Calculated properties

Compound  Symmetry  Case  Method  Remark  Substitution energy [eV]
orthorhombic ordered W1.5Mo1.5Al  Pmm2  Mn_W (site 1 of 2), 1 in every 12 substituted  MACE-MPA-0 (machine-learned potential)  -  0.45
orthorhombic OsPuB4  Cmmm  Co_Os, 1 in every 4 substituted  DFT-HSE06  not the ground state; doubtful: it includes the strain energy of another functional's geometry  0.68
orthorhombic Pt7HfCa2P3  F222  Pd_Pt (site 2 of 4), 1 in every 14 substituted  DFT-PBEsol  -  0.23
trigonal ordered PtS0.75Te1.25  P3m1  I_Te (site 2 of 5), 1 in every 20 substituted  r2SCAN+D3(BJ)  -  0.69
monoclinic Nb3Ti5CN7  Cm  Bi_Ti (site 3 of 4), 1 in every 10 substituted  DFT-r2SCAN  -  8.53
chalcopyrite ZnGeP2  I-42d  Sn_Ge, 1 in every 16 substituted  DFT-r2SCAN  -  0.21
rhombohedral ZnNiBe6  R-3m  Ga_Be (next to 10 Be, 1 Ni and 3 Zn), 1 in every 24 substituted  DFT-r2SCAN  doubtful  0.86
rhombohedral TaLi7O6  R3  Se_O (6-fold site), 1 in every 24 substituted  DFT-PBEsol  doubtful: the cell isn't fully relaxed  4.23